With r2SCAN+rVV10, we obtain for Cl6 Cs5 Rb1 (space group C2/m) a shortest Rb–Cl distance of 3.33 Å and a shortest Cs–Cl distance of 3.43 Å.